DFT results

third intermediate in the aqueous oxidation of the Ge-Si bond of Ge(OH)3-SiH3 (a cluster model of SiGe) by peracetic acid with HF, 3 further explicit waters, etchant at 1 mol/L, its parts already together, multistep oxidation; at this point: with the bond whole
functional: ωB97M-V/SMD//B3LYP-D4
Ge-Si Wiberg bond order (bond to the leaving group): 0.79
IAO net charge q(Ge) of the central atom: 1.20 e
intrinsic atomic orbital (IAO) charge of the departing silicon: 0.71 e

second transition state in the aqueous oxidation of the Ge-Si bond of GeH2(OH)-SiH3 (a cluster model of SiGe) by H2O2 with NH3, 3 further explicit waters, etchant at 1 mol/L, its parts already together, multistep oxidation; at this point: Ge-O forms, Ge-Si breaks, O-O breaks and 2 H transfers
functional: ωB97M-V/SMD//B3LYP-D4
Ge-Si Wiberg bond order (bond to the leaving group): 0.43
IAO net charge q(Ge) of the central atom: 0.40 e
intrinsic atomic orbital (IAO) charge of the departing silicon: 0.83 e
WBI of the forming Ge–O bond: 0.17